Computed values

According to r2SCAN+rVV10, MoOCl$_{4}$/Ge(100)-p(2×2), clean surface with buckled dimers (coverage 0.78 per nm², intact) (remark: at best metastable, as a reacted form is lower in r2SCAN+rVV10) has a shortest bond from adsorbate Cl to surface Ge of 2.39 Å, a largest change in Mo-Cl bond length on adsorption of 0.215 Å and a largest change in Mo-O bond length on adsorption of -0.017 Å.